Calculated properties

Crystal	Symmetry	Case	Functional	Remark	Quadrupole coupling eQVzz/h of ⁴⁷Ti [MHz]
rutile titania	P4_2/mnm	O vacancy (VO), charge 0, spin 1, about C1 symmetry, nucleus: Ti with 6 O at 1.98 to 2.05 Å, 5.45 Å from the atom with the most spin	PBEsol on HSE06 geometries	not checked against measurements	12.6